DFT results

LC-ωPBE-D3(BJ)/SMD//B3LYP-D4 with no outer waters and a literature proton hydration energy gives the loss of H⁺ from [MnF(H2O)5]²⁺ to form [MnF(OH)(H2O)4]⁺ in aqueous solution (remark: the same calculation in ωB97M-V/SMD missed its lab check; the method's mean absolute error on like measurements is 4.1 log units) a negative base-10 logarithm of the acid dissociation constant at 25 °C of -4.4.

PBE0-D3(BJ)/SMD//B3LYP-D4 with 12 explicit outer waters predicts that the aqueous ionization of [VO2(C2H4O2)(H2O)3]⁺ to [VO(C2H3O2)(OH)2(H2O)] and H⁺ accompanied by H2O loss (ligand, in any protonation state: acetate) (remark: the same calculation in ωB97M-V/SMD missed its lab check; the method's mean absolute error on like measurements is 2.2 log units) has a negative base-10 logarithm of the acid dissociation constant at 25 °C of 1.0.

ωB97M-V/SMD//B3LYP-D4 with 12 explicit outer waters gives H⁺ release from [Ru(NH2OH)2(H2O)4]³⁺ to form [Ru(NH2OH)2(OH)(H2O)3]²⁺ in aqueous solution (ligand, in any protonation state: hydroxylamine) (remark: this method missed its lab check; the method's mean absolute error on like measurements is 1.6 log units) a negative base-10 logarithm of the acid dissociation constant at 25 °C of 2.0 and a standard Gibbs free energy change for the reaction at 25 °C of 11.6 kJ mol⁻¹.

r²SCAN-D4/SMD//B3LYP-D4 with 12 explicit outer waters gives the aqueous acid–base equilibrium [Fe(C6H5O7)(H2O)3] ⇌ H⁺ + [Fe(C6H5O7)(OH)(H2O)2]⁻ (ligand, in any protonation state: citrate) (remark: the same calculation in ωB97M-V/SMD missed its lab check; the method's mean absolute error on like measurements is 2.6 log units) a negative base-10 logarithm of the acid dissociation constant at 25 °C of 1.7.

r²SCAN-D4/SMD//B3LYP-D4 with no outer waters and a literature proton hydration energy gives the ionization of the monoanion [Ge(C2O4)(OH)3(H2O)]⁻ to the dianion [Ge(C2O4)(OH)4]²⁻ and H⁺ in aqueous media (ligand, in any protonation state: oxalate) (remark: the same calculation in ωB97M-V/SMD missed its lab check; the method's mean absolute error on like measurements is 4.0 log units) a negative base-10 logarithm of the acid dissociation constant at 25 °C of 6.9.

r²SCAN-D4/SMD//B3LYP-D4 with no outer waters and a literature proton hydration energy gives the aqueous equilibrium [Sb(OH)5(H2O)] ⇌ [Sb(OH)6]⁻ + H⁺ (remark: the same calculation in ωB97M-V/SMD missed its lab check; the method's mean absolute error on like measurements is 4.0 log units) a negative base-10 logarithm of the acid dissociation constant at 25 °C of 1.4.

r²SCAN-D4/SMD//B3LYP-D4 with no outer waters and a literature proton hydration energy gives the ionization equilibrium [NbO(C2H3O2)(OH)2(H2O)] + H2O ⇌ H⁺ + [NbO(C2H3O2)(OH)3(H2O)]⁻ in water (ligand, in any protonation state: acetate) (remark: the same calculation in ωB97M-V/SMD missed its lab check; the method's mean absolute error on like measurements is 4.0 log units) a negative base-10 logarithm of the acid dissociation constant at 25 °C of 4.4.

ωB97M-V/SMD//B3LYP-D4 with 12 explicit outer waters plus a DLPNO-CCSD(T) correction found without them predicts that the ionization equilibrium [Si(C2H3O2)(OH)3] + H2O ⇌ H⁺ + [Si(C2H3O2)(OH)4]⁻ in water (ligand, in any protonation state: acetate) (remark: the same calculation in ωB97M-V/SMD missed its lab check; the method's mean absolute error on like measurements is 1.9 log units) has a negative base-10 logarithm of the acid dissociation constant at 25 °C of 8.2.